[HSE06] CaMgSi₂Al (space group I4̄m2), keeping the CaMgGa₂Al lattice: calculated bandgap = 0.00 eV
[HSE06] Cs₃TeO₄F (space group P4̄3m), under biaxial strain of +3% in the (111) plane: calculated bandgap = 5.01 eV
[r2SCAN+D3(BJ)] Al₄Se₃SCl₄ (space group P3m1): calculated bandgap = 4.14 eV
[vdW-DF-cx] Sc2GaN3 (space group Immm), +2.4% biaxial strain in the (001) plane: calculated bandgap = 0.84 eV